Computed values

Formula  System  Functional  Remark  Result
aqueous Ti-O scission with OH⁻ as the etching species (Ti(OH)$_3$-OTi(OH)$_3$ cluster for TiO$_2$)  no further explicit waters, etchant at 1 mol/L, hydrolysis  PBE0-D3(BJ)/SMD//B3LYP-D4  this method missed its lab check; the metal has fewer neighbors than in many solids, so may react far more easily than its film; the metal may hold too few waters; with so few waters the barrier may be far off; ωB97M-V's barriers on metals are below measured ones; forms with a further bridge, which can be much lower, were left out  free energy of activation ΔG$_{act}$ (25 °C, max. rise from reactants or any prior minimum) 38.3 kJ mol⁻¹; common logarithm of the transition-state theory (TST) rate per bond per second in 1 molar etchant at 25 °C 6.1
Ge–Si bond oxidation reaction between Ge(SiH$_3$)$_2$(OH)-SiH$_3$ (cluster representation of SiGe) and the aqueous H$_2$O$_2$/HF system  3 further explicit waters, etchant at 1 mol/L, its parts already together, multistep oxidation  ωB97M-V/C-PCM//B3LYP-D4  this method missed its lab check; ωB97M-V's barriers for Ge and SiGe are far above those from measured etch rates  free energy of activation ΔG$_{act}$ (25 °C, max. rise from reactants or any prior minimum) 71.9 kJ mol⁻¹; log10 of the Eyring rate constant per bond (s⁻¹) at 25 °C and 1 M preassociated etchant 0.2
the aqueous oxidation of the Si-Si bond of Si(OH)3-SiH2CH3 (a cluster model of carbon-doped silicon) by H2O2  3 further explicit waters, etchant at 1 mol/L, an alternative to the lowest path found, multistep oxidation  LC-ωPBE-D3(BJ)/SMD//B3LYP-D4  this method missed its lab check  free energy of activation ΔG$_{act}$ (25 °C, max. rise from reactants or any prior minimum) 128.9 kJ mol⁻¹
Ge-O bond scission by aqueous OH⁻ in GeF$_3$-OSi(OH)$_3$ (a model cluster for Ge silicate)  3 further explicit waters, etchant at 1 mol/L, associative path  ωB97M-V/SMD//B3LYP-D4  this method missed its lab check  free energy of activation ΔG$_{act}$ (25 °C, max. rise from reactants or any prior minimum) 39.6 kJ mol⁻¹; common logarithm of the transition-state theory (TST) rate per bond per second in 1 molar etchant at 25 °C 5.9
Si-N bond-breaking reaction in wet etching of silicon nitride by aqueous F⁻ (cluster model Si(NH$_2$)$_2$(OH)-NHSiH$_3$)  2 further explicit waters, etchant at 1 mol/L, associative path  ωB97M-V/SMD//B3LYP-D4  this method missed its lab check; ωB97M-V's Si-N barriers are far below those from measured etch rates  free energy of activation ΔG$_{act}$ (25 °C, max. rise from reactants or any prior minimum) 60.6 kJ mol⁻¹; common logarithm of the transition-state theory (TST) rate per bond per second in 1 molar etchant at 25 °C 2.2; log10 k$_{Eyring}$ (second order, per bond, k in L mol⁻¹ s⁻¹, dilute limit, 25 °C) 2.2
cleavage of the Si–O bond in the Zr silicate model cluster SiF$_3$-OZr(OH)$_3$ by aqueous HF$_2$⁻  3 further explicit waters, etchant at 1 mol/L, associative path  PBE0-D3(BJ)/SMD//B3LYP-D4  this method missed its lab check; the metal has fewer neighbors than in many solids, so may react far more easily than its film; the metal may hold too few waters; forms with a further bridge, which can be much lower, were left out  free energy of activation ΔG$_{act}$ (25 °C, max. rise from reactants or any prior minimum) 51.6 kJ mol⁻¹; common logarithm of the transition-state theory (TST) rate per bond per second in 1 molar etchant at 25 °C 3.8
Ti-O bond breaking by acid hydrolysis (H$_3$O⁺, aqueous) in the TiF$_3$-OTi(OH)$_3$ cluster model of TiO$_2$  3 further explicit waters, etchant at 1 mol/L, hydrolysis  ωB97M-V/C-PCM//B3LYP-D4  this method missed its lab check; the metal has fewer neighbors than in many solids, so may react far more easily than its film; the metal may hold too few waters; ωB97M-V's barriers on metals are below measured ones; forms with a further bridge, which can be much lower, were left out  free energy of activation ΔG$_{act}$ (25 °C, max. rise from reactants or any prior minimum) 72.1 kJ mol⁻¹; common logarithm of the transition-state theory (TST) rate per bond per second in 1 molar etchant at 25 °C 0.2
the aqueous cleavage of the Zr-O bond of ZrF3-OSi(OH)3 (a cluster model of a silicate of Zr) by HF2⁻  3 further explicit waters, etchant at 1 mol/L, a path on which the metal first binds the new group  ωB97M-V/C-PCM//B3LYP-D4  this method missed its lab check; the metal has fewer neighbors than in many solids, so may react far more easily than its film; the metal may hold too few waters; ωB97M-V's barriers on metals are below measured ones; forms with a further bridge, which can be much lower, were left out  free energy of activation ΔG$_{act}$ (25 °C, max. rise from reactants or any prior minimum) 38.3 kJ mol⁻¹; common logarithm of the transition-state theory (TST) rate per bond per second in 1 molar etchant at 25 °C 6.1
aqueous cleavage of the Si-C bond of SiF3-CH=CH2 (a cluster model of a low-k film, as made or after a plasma) by F⁻  3 further explicit waters, etchant at 1 mol/L, an alternative to the lowest path found, associative path  ωB97M-V/C-PCM//B3LYP-D4  this method missed its lab check; rough, as a constrained structure stands in for a saddle  free energy of activation ΔG$_{act}$ (25 °C, max. rise from reactants or any prior minimum) 118.1 kJ mol⁻¹
aqueous Ga-N scission with HF$_2$⁻ as the etching species (GaCl$_2$(H$_2$O)-NHGa(OH)$_2$(H$_2$O) cluster for GaN)  3 further explicit waters, etchant at 1 mol/L, an alternative to the lowest path found, a path on which the metal first binds the new group  ωB97M-V/SMD//B3LYP-D4  this method missed its lab check; the metal has fewer neighbors than in many solids, so may react far more easily than its film; the metal may hold too few waters; ωB97M-V's barriers on metals are below measured ones; forms with a further bridge, which can be much lower, were left out  free energy of activation ΔG$_{act}$ (25 °C, max. rise from reactants or any prior minimum) 59.4 kJ mol⁻¹
the aqueous cleavage of the Si-N bond of SiF2-NH in the ring SiF2NH(SiH2NH)3 (a cluster model of silicon nitride) by HF with H3O⁺  3 further explicit waters, etchant at 1 mol/L, its parts already together, an alternative to the lowest path found, associative path  ωB97M-V/C-PCM//B3LYP-D4  this method missed its lab check; ωB97M-V's Si-N barriers are far below those from measured etch rates  free energy of activation ΔG$_{act}$ (25 °C, max. rise from reactants or any prior minimum) 42.2 kJ mol⁻¹
the aqueous oxidation of the Si-Sb bond of SiH2(OH)-SbH2 (a cluster model of antimony-doped silicon) by HO2⁻  3 further explicit waters, etchant at 1 mol/L, multistep oxidation  r2SCAN-D4/SMD//B3LYP-D4  this method missed its lab check  activation free energy at 25 °C (largest rise from the reactants or any earlier minimum, on or off the pathway) 36.7 kJ mol⁻¹
aqueous cleavage of the Si-O bond of SiF3-OAl(OH)3⁻ (a cluster model of a silicate of Al) by water  3 further explicit waters, in pure water, associative path  ωB97M-V/SMD//B3LYP-D4  this method missed its lab check; the metal has fewer neighbors than in many solids, so may react far more easily than its film; the metal may hold too few waters; forms with a further bridge, which can be much lower, were left out  free energy of activation ΔG$_{act}$ (25 °C, max. rise from reactants or any prior minimum) 48.0 kJ mol⁻¹; log₁₀(k$_{TST}$/s⁻¹) per bond (pure H₂O, 25 °C) 4.4
attack by H$_2$O$_2$, with retention of its O–O bond, that ruptures the In–O bond of an InCl$_2$(H$_2$O)-OIn(OH)$_2$(H$_2$O) cluster representing In$_2$O$_3$ in aqueous medium  3 further explicit waters, etchant at 1 mol/L, an alternative to the lowest path found, a path on which the metal first binds the new group  r2SCAN-D4/SMD//B3LYP-D4  this method missed its lab check; the metal has fewer neighbors than in many solids, so may react far more easily than its film; the metal may hold too few waters; ωB97M-V's barriers on metals are below measured ones; forms with a further bridge, which can be much lower, were left out  free energy of activation ΔG$_{act}$ (25 °C, max. rise from reactants or any prior minimum) 34.8 kJ mol⁻¹
the aqueous cleavage of the Si-Si bond of SiF3-Si(SiH3)(GeH3)2 (a cluster model of SiGe) by HF  3 further explicit waters, etchant at 1 mol/L, associative path  LC-ωPBE-D3(BJ)/SMD//B3LYP-D4  this method missed its lab check; B3LYP-D4 and ωB97M-V disagree, so the saddle may be misplaced; a lower path may exist  free energy of activation ΔG$_{act}$ (25 °C, max. rise from reactants or any prior minimum) 104.8 kJ mol⁻¹; common logarithm of the transition-state theory (TST) rate per bond per second in 1 molar etchant at 25 °C -5.6
the aqueous cleavage of the Si-O bond of Si(OH)3-OGe(OH)3 (a cluster model of SiGe's oxide) by HF with H3PO4  3 further explicit waters, etchant at 1 mol/L, its parts already together, an alternative to the lowest path found, associative path  r2SCAN-D4/SMD//B3LYP-D4  this method missed its lab check  free energy of activation ΔG$_{act}$ (25 °C, max. rise from reactants or any prior minimum) 49.0 kJ mol⁻¹